Ba3Ag4In2 (C2/m, monoclinic) | PET-MAD-S 1.6 (machine-learned potential) | B0: 35 GPa
LaAuZn2Ge (I4mm, tetragonal) | DFT-PBEsol | B0: 93 GPa